Simulation summary

## Mg3 S4 Zn1 (Cmmm, No. 65)
r²SCAN+rVV10 results
total magnetic moment per atom: 0.00 μ_B/atom

## SmZnTl (P63/mmc)
DFT (r2SCAN) results
remark: 4f moments left out
total magnetic moment per atom: 0.00 μ_B/atom

## Ge1 Lu1 Ru1 (Pnma, No. 62)
DFT (PBE) results
total magnetic moment per atom: 0.00 μ_B/atom

## Na3 P11 (Pbcn, No. 60)
hybrid DFT (HSE06) results
total magnetic moment per atom: 0.00 μ_B/atom

## Mn3 Na5 P4 (P$\bar{4}$2m, No. 111)
DFT (r2SCAN) results
total magnetic moment per atom: 0.33 μ_B/atom

## Ba2 Hf1 O6 Sn1 (Fm$\bar{3}$m, No. 225)
hybrid DFT (HSE06) results
total magnetic moment per atom: 0.00 μ_B/atom

## Cl6 Fe1 Li1 Tl2 (P$\bar{3}$m1, No. 164)
r²SCAN+U+rVV10 results
total magnetic moment per atom: 0.00 μ_B/atom

## Cd3 Cs2 Pb1 (P6$_{3}$/mmc, No. 194)
DFT (r2SCAN) results
total magnetic moment per atom: 0.00 μ_B/atom